Calculated properties

Fe2S2Se, sheet by GGA-PBE (remark: not the ground state) -> mean distance to the nearest neighbour 2.155 Å, height between the outermost atoms 6.079 Å, lattice constant a 3.427 Å, mean distance from the Fe site to its 4 nearest neighbours 2.160 Å
Al4CuNiPt2 (#38), under +1.5% shear between [001] and [010] by GGA-PBE -> mean distance to the nearest neighbour 2.569 Å, shortest distance from Pt to its first shell of neighbours 2.606 Å, longest distance from Pt to its first shell of neighbours 3.087 Å
Li2NbO6Ta (#107), biaxially strained by +1.5% in the (001) plane, cell otherwise fixed by GGA-PBEsol -> mean distance to the nearest neighbour 1.940 Å, shortest distance from Li to its first shell of neighbours 2.091 Å, longest distance from Li to its first shell of neighbours 2.091 Å
Ga2InO6Sc (#146), biaxially strained by +2.4% in the (0001) plane, cell otherwise fixed by GGA-PBE -> mean distance to the nearest neighbour 2.066 Å, shortest distance from In to its first shell of neighbours 2.151 Å, longest distance from In to its first shell of neighbours 2.340 Å